Calculated properties

Task: estimate the LAK on r²SCAN geometries result for an O atom (bonded to 2 Ga and 1 Zn; 3.02 Å from the defect) (the higher in coupling of 2 such) at an O vacancy holding two H (charge 0; as two H on metals; the missing O was bonded to 2 Ga and 1 Zn; nearest metals Ga at 1.8 Å, Ga at 2.1 Å, Zn at 2.1 Å, Ga at 3.5 Å and Zn at 3.7 Å) in amorphous Ga-Zn oxide (Ga:Zn = 1:1) (remark: such values missed their lab check; a learned potential made the glass).
Answer: ¹⁷O QCC (C_Q) 6.10 MHz

Task: estimate the r²SCAN+rVV10 result for (Ga, Li) co-doped anatase TiO2 (1 Ga_Ti + 1 Li_i in 16 f.u.) (most stable configuration found, fully relaxed cell, C2 symmetry) (remark: not checked against measurements).
Answer: min(a, b, c) 3.789 Å, middle lattice parameter 3.789 Å, largest unit cell length 9.503 Å, volume per f.u. 34.10 Å3 and largest deviation of an atom from its ideal position 0.07 Å

Task: estimate the rev-vdW-DF2 result for an adatom of Sn on free-standing monolayer 1T-HfS2 (remark: depends on the cell's size; a carrier spreads over the cell; not checked against measurements).
Answer: neutral formation energy referenced to α-Sn 0.94 eV

Q: What does r²SCAN+rVV10 give for the reaction Hf(OH)3* + Cl* + H2O(g) → Hf(OH)4* + HCl(g) at a top Hf atom (originally bonded to 4 O and 3 Cl) on chlorinated monoclinic HfO2(-111), with 9.2 Cl per nm² (1.31 nm² cell) (remark: not checked against measurements; a state may be metastable; includes the strain of a crowded layer; may include a rearrangement of the surface)?
A: The ΔE of ligand uptake is 0.05 eV.

Q: What does PBEsol + defect scattering theory give for the F_i-V_Cu complex in CuAl in #12 (Cu vacancy at the 4i site, nearest neighbor Al at 2.38 Å, β = 125°) (remark: not checked against measurements)?
A: The Δρ_0,avg/c in the dilute limit is 15.2 μΩ cm per at.%.

Task: estimate the r²SCAN+rVV10 result for a neutral P atom on C's site in unterminated diamond(001) surface in its 2×1 reconstruction (1.01 nm² simulation cell) (remark: a carrier lies partly on the slab's underside; includes a rearrangement of the surface; the reference's carrier lies at the surface, so it depends on that one's depth).
Answer: average phosphorus–host bond length in the first atomic layer of the surface 1.86 Å

Task: estimate the PBEsol ΔSCF on r²SCAN+rVV10 geometries result for an O atom (in C4H10AlO; bonded to C and Al, and to Si of the surface) of reacted AlMe2(OiPr) (split into C4H10AlO (on Ge and Si) and CH3 (on Si)) on bare Si0.5Ge0.5(100) in the p(2×2) buckled-dimer reconstruction (at a coverage of 0.82/nm²) (remark: not checked against measurements; one random arrangement of the alloy; other products may be lower).
Answer: O 1s core-level shift with respect to O bound to C and Al in gaseous dimethylaluminum isopropoxide 1.10 eV

Task: estimate the DFT (r2SCAN) result for Mo replacing Al at the coincidence heterointerface of RuAl(110) and the Ta-terminated (0001) face of WC-prototype TaN (most compressed Al site, solute density 1/1.51 nm⁻², coincidence cell 6:10, twist 24.7°, ε(TaN) = 1.6%, -0.5%) (remark: not checked against measurements; an idealized interface, with no sites tried inside the TaN).
Answer: segregation energy relative to a substitutional site in bulk RuAl (negative = favorable segregation) 0.33 eV

Q: What does hybrid DFT (HSE06) give for (Si2O)≡B in place of (Si2O)≡Si• near the HfSiO4/Si(001) interface (0.6 Å deep in Si, interface 2, bottom Si(001)/HfSiO4 interface) (remark: one site in one model; shallow levels aren't counted)?
A: The thermodynamically stable charge state across the entire band gap of Si is 0.00 e.

Q: What does harmonic transition-state theory on RPBE//rev-vdW-DF2 give for the reaction PH3* → PH2* + H* on Al/Cu-terminated θ-CuAl2(101)?
A: The log₁₀ of the forward rate constant k_f (s⁻¹) at 200 °C is 5.2, the log₁₀ of the forward rate constant k_f (s⁻¹) at 300 °C is 6.5, the log₁₀ of the forward rate constant k_f (s⁻¹) at 400 °C is 7.4, the log10 of the reverse reaction rate per site in s⁻¹ at unit coverages and 300 °C is 3.3 and the log10 of the reaction probability per gas-surface collision at 300 °C is -7.9.

Task: estimate the optB86b-vdW on r²SCAN geometries result for Mn diffusion by exchange with a vacancy in AuAl2 in #225 (Al sublattice, paired with V_Al, rich limits at the elemental references or the onset of spontaneous vacancy formation, other compounds not considered) (remark: the same calculation in r2SCAN missed its lab check; diffusion in real samples may be far faster).
Answer: Au-rich activation energy for diffusion via equilibrium vacancies 2.00 eV and Al-rich activation energy for diffusion via equilibrium vacancies 2.67 eV

Task: estimate the hybrid DFT (HSE06) result for the point defect W_Al in wurtzite AlN (charge 0, spin 3/2, about Cs symmetry, nucleus: Al with 4 N at 1.88 to 1.89 Å, 3.23 Å from the atom with the most spin) (remark: the ground state is unsure; the isotropic part lacks core polarization).
Answer: ²⁷Al Fermi contact coupling A_iso 14.4 MHz and axial part b of the aluminum-27 hyperfine interaction (A∥ = A_iso + 2b) 1.09 MHz

Q: What does HSE06-D3(BJ)//r²SCAN+rVV10 give for the reaction Ga-N-H* + BCl3 → Ga-N-BCl2* + HCl (next cycle's ligand exchange; following N-H* + GaMe3 → N-GaMe2* + CH4 and then N-GaMe2* + NH3 → N-GaMe(NH2)* + CH4 and then N-GaMe(NH2)* + NH3 → N-Ga(NH2)2* + CH4; the grafted Ga is bonded to one N and one NH2 of the surface) on β-phase Si3N4(0001) at coverages of 6.0 NH2 nm⁻² and 6.0 NH nm⁻² (computational cell spanning 1.50 nm^2)?
A: The calculated thin-slab band gap including surface states before the reaction is 4.24 eV, the energy of the slab's highest occupied state with respect to vacuum prior to reaction is -5.10 eV, the slab LUMO energy relative to vacuum before the reaction step is -0.86 eV, the calculated transition-state bandgap of the thin slab with surface states included is 4.86 eV, the calculated E_LUMO − E_HOMO of the thin slab after the step (surface states counted, any volatile product removed) is 4.47 eV and the top of the slab's occupied states referenced to vacuum after the step once any gaseous product has left is -5.90 eV.

Q: What does BEEF-vdW on rev-vdW-DF2 geometries give for an ordered monolayer of the carboxylic acid C7H6O2 (R-COOH → RCOO* + H*, R = phenyl, H* on a surface anion) on clean GaN(10-10) surface (2.43 molecules/nm², 2 per cell) (remark: this kind of calculation missed its lab check; such changes were mostly too negative)?
A: The ΔΦ (vacuum level shift, no band bending) is -1.25 eV.

Q: What does TASK give for an O vacancy with added N near the interface of nitrided SiO2 on the polar faces of 4H-SiC (0.9 Å from interface 1 on the nitrided amorphous SiO2 side, Si face (0001) of 4H-SiC) (remark: one site in one model; the same calculation in HSE06 missed its lab check)?
A: The position of the 0/-1 charge transition level relative to the valence-band maximum of 4H-SiC is 0.80 eV.

Q: What does r²SCAN on r²SCAN+rVV10 geometries give for a surface O atom (bonded to 5 Mg, and to W of the adsorbate; 0.3 Å above the adsorbate-free surface's top heavy atom) beside the adsorbed product of the step WF6 → WF5* + F* on bare MgO(100) (coverage 0.71 per nm²) (remark: the product may have lower forms)?
A: The net Bader charge of the oxygen atom in the ground state is -1.52 e and the Q_Bader of O (final state, incl. core-hole charge) is -0.90 e.

Task: estimate the harmonic transition-state theory on rev-vdW-DF2 result for the reaction Ru(C6H6)(chd)* → Ru(cyclo[CH2CHCHCHCHCH])(C6H6)* + H* on Al-terminated RuAl(100) precovered with 16.1 H per nm² (1.61 nm² cell, chd: 1,3-cyclohexadiene) (remark: this method missed its lab check on clean surfaces' barriers; any barrier to entering the layer is left out; DFT didn't follow the whole path; may be too fast, as any rise to the separated fragments isn't counted).
Answer: log₁₀ of the reaction probability per gas-surface collision at 300 °C, without blocking by the layer -6.2

Task: estimate the hybrid DFT (HSE06) result for the P_Si-Sc_Si complex in 4H-SiC (4H polytype, charge +1, spin 1/2, on the quasi-cubic site of Si and the quasi-cubic site of Si, about C1 symmetry, nucleus: C with 4 Si at 1.87 to 1.90 Å, 2.81 Å from the atom with the most spin).
Answer: A_iso(¹³C) 12.2 MHz, ¹³C anisotropic hyperfine parameter b (A∥ = a + 2b) 7.16 MHz, N↑ − N↓ in the atom's Voronoi cell 0.063 electrons, s-orbital spin population in the atom's PAW sphere 0.003 electrons and p-orbital spin population in the atom's PAW sphere 0.038 electrons

Task: estimate the LC-ωPBE-D3(BJ)/SMD//B3LYP-D4 result for HF2⁻ attack on an Al(NH2)2(NH3)-NHAl(NH2)2(NH3) cluster representing AlN with Al–N bond rupture in aqueous medium (3 additional explicit water molecules, 1 M etchant, pathway in which the metal first binds the incoming group) (remark: this method missed its lab check; the metal has fewer neighbors than in many solids, so may react far more easily than its film; the metal may hold too few waters; ωB97M-V's barriers on metals are below measured ones; forms with a further bridge, which can be much lower, were left out).
Answer: Δ‡G at 25 °C (greatest increase from the reactants or any preceding local minimum) 48.3 kJ mol⁻¹ and log₁₀(k_TST/s⁻¹) per bond (25 °C, [etchant] = 1 M) 4.3

Q: What does optB88-vdW on rev-vdW-DF2 geometries give for an ordered monolayer of the thiol C11H22S (R-SH → RS* + ½ H2, R = undec-10-enyl) on bare Ir(111) substrate (4.49 molecules/nm², 2 per cell) (remark: not checked against measurements; a thicker slab probably binds a little more strongly)?
A: The per-molecule reaction energy ΔE_r (from the uncoated surface and gaseous reactant, ΔE_r < 0 favorable) is -2.83 eV.

Q: What does LAK on r²SCAN geometries give for a Ga atom (bonded to 4 O; 3.93 Å from the defect) at an O vacancy holding one H (charge -1; as H on metal; the missing O was bonded to 3 In and 1 Zn; nearest metals Zn at 2.1 Å, In at 2.3 Å, In at 2.5 Å, In at 2.5 Å and In at 2.8 Å) in InGaZnO4 in a low-density amorphous state at 5.53 g/cm³ (remark: such values missed their lab check; a learned potential made the glass; it may ionize in a larger cell; metals trap two of the electrons, and in HSE06 such forms are almost never as stable as charge +1; the sign means little, as η is near 1)?
A: The C_Q(⁷¹Ga) is -8.7 MHz.

Q: What does PBE0-D4//rev-vdW-DF2 give for gaseous InC12H33OSi3 in the saturated vapor over solid In2(C4H11OSi)2(CH2SiMe3)4 (C4H11OSi has SMILES C[Si](C)(C)C[O-], CH2SiMe3 has SMILES C[Si](C)(C)[CH2-]) (hypothetical molecular crystal isostructural with its gallium counterpart, space group P-1, 2 formula units per primitive cell) (remark: the same calculation in rev-vdW-DF2 missed its lab check on differences between like compounds; melting and decomposition are ignored; this method overstates metal-organics' vapor pressures, on average over tenfold; a very soft mode may overstate the entropy and pressure)?
A: The y_i at T_sat(1 Torr) is 4e-07.

Task: estimate the DD-PBE0 result for O_i in a-Ga2O3 (remark: a learned potential made the glass; not checked against measurements, and a related check on crystals missed).
Answer: site-to-site standard deviation of the 0/-2 thermodynamic transition level 0.18 eV and intersite standard deviation of the height of the (0/-2) level above the top of the valence band 0.21 eV

Task: estimate the r²SCAN+rVV10 result for the band of the O-H stretch of hydrogen-bonded OH bonded to Si (2 modes per cell) at the reacting site before the step Hf-O-H* + AlMe3 → Hf-O-AlMe2* + CH4 (earlier: HfCl4 binds at O-H and loses Cl as HCl, then H2O replaces the grafted group's Cl with OH, releasing HCl (three times)) on hydroxylated α-cristobalite SiO2(101) (single silanols, 4.9 OH/nm²) (slab model with a cell area of 1.6 nm²) (remark: not checked against measurements).
Answer: IR intensity per cell from the dynamic dipole normal to the surface 450 km/mol

Task: estimate the LAK ΔSCF on r²SCAN geometries result for the nearest metal to an H on metal at an O vacancy holding two H (charge 0) in amorphous In-Ga-Zn-O (In:Ga:Zn = 1:3:2) (remark: not checked against measurements; a learned potential made the glass; some sites aren't minima in HSE06; some sites include a lasting rearrangement of the glass).
Answer: Ga 2p core-level shift (CLS) averaged over 10 Ga sites and referenced to the mean Ga binding energy in the defect-free film 0.07 eV, minimum Ga 2p core-level binding-energy shift over 10 Ga sites (relative to the Ga mean in the defect-free film) -0.36 eV, Ga 2p chemical shift with respect to the average Ga 2p binding energy in the defect-free film, highest of 10 sites where that atom is gallium 0.57 eV and site-to-site variation (1σ) in the Ga 2p core-level shift across the 10 sites where the atom in question is Ga 0.30 eV

Task: estimate the hybrid DFT (HSE06) result for an H interstitial near the SiO2/GaN(1-100) interface (d = 2.1 Å from interface 1 into a-SiO2, bonding: 1 O (q = +1), 1 Ga (q = -1)) (remark: one site in one model; one charge is only metastable; the H stays a proton, with its electrons on the stack's own atoms; this method missed its lab check; includes rebonding).
Answer: defect level above the GaN VBM for a change of charge from 0 to +1 with atoms frozen in the initial-state geometry 2.04 eV, relaxation energy after the vertical transition from charge 0 to +1 1.50 eV and configuration-coordinate difference ΔQ between the +1 and 0 charge states 10.9 amu^½ Å

Q: What does RPBE on r²SCAN+rVV10 geometries give for the Mo/o-HfO2/Mo stack in short circuit ((001)-oriented Pca2_1 film, (110)-oriented metal) (8 cation planes thick, bcc Mo strained to fit the film, abrupt single-domain model, polarization counted from cubic fluorite, with 1 O removed for each outermost cation at its top interface, polarized toward the top interface) (remark: not checked against measurements)?
A: The top-interface n-type SBH change from its stoichiometric value is -1.62 eV.

Q: What does hybrid DFT (HSE06) give for Zn-for-Si substitution near the interface of a-SiO2 capping a-InGaZnO4 (model 2) (interface 2, depth 1.9 Å into a-SiO2, 4 oxygen neighbors) (remark: one site in one model)?
A: The spin-only total magnetic moment of the supercell, charge state -2 is 0.00 μ_B, the nearest-neighbour distance of the Zn atom (Zn–O), q = -2 is 1.865 Å and the IAO-based partial atomic charge on Zn at total charge -2 is 1.52 e.

Q: What does hybrid DFT (HSE06) give for the N_O-N_O complex in cubic Sc2O3 in #206 (most favourable atomic arrangement for each defect charge) (remark: the supercell may bias an open shell's anisotropy; not checked against measurements)?
A: The ε(+3/+2) − E_VBM at ΔV/V = -1.5% (hydrostatic) is 1.647 eV, the ε(+3/+2) − E_VBM at ΔV/V = +1.5% (hydrostatic) is 1.830 eV, the (+3/+2) transition level above the valence band maximum under -2% biaxial (001) in-plane strain, for the lowest-energy orientation is 1.501 eV, the thermodynamic transition level (+3/+2) relative to the valence band maximum, uniaxial stress along [110] giving -1% strain, energetically preferred orientation is 1.686 eV and the thermodynamic transition level (+3/+2) relative to the valence band maximum, uniaxial stress along [110] giving +1% strain, energetically preferred orientation is 1.747 eV.

Q: What does r²SCAN ΔSCF on r²SCAN+rVV10 geometries give for a Ga atom (bonded to 3 Br, and to O of the surface) of intact adsorbed GaBr3 on hydroxylated α-Al2O3(0001), with 15.3 bridging OH per nm² (coverage 0.73 per nm²) (remark: not checked against measurements)?
A: The Ga 2p3/2 CLS relative to Ga coordinated to 3 Br in an isolated GaBr3 molecule is -2.66 eV, the initial-state contribution to the Ga 2p3/2 core-level shift relative to Ga bonded to 3 Br in gas-phase GaBr3 is -1.86 eV and the final-state contribution to the Ga 2p3/2 core-level shift relative to Ga bonded to 3 Br in gas-phase GaBr3 is -0.80 eV.

Task: estimate the CCSD(T)//ωB97X-D3(BJ) result for the gas-phase dissociative electron attachment e⁻ + Zr(NMe2)(OH)3 → Zr(OH)3⁻ + NMe2 (remark: not checked against measurements).
Answer: thermochemical threshold E_th(0 K) 3.37 eV

Task: estimate the DD-r²SCAN + one-dimensional multiphonon theory with HSE06 coupling result for Ca on In's site in bixbyite In2O3 in Ia-3 (on the In site with 6 O neighbours at a mean 2.18 Å, net spin 1 μB at charge 0 and 0 μB at charge -1) (remark: the same atoms are lower as another defect; the host also self-traps holes; from an extrapolated curve; near or past the s-wave limit, so it only shows fast capture; such values missed their lab check badly, and real capture can be far faster).
Answer: direct nonradiative multiphonon hole capture cross section at T = 300 K, initial charge state -1 1.8e-13 cm²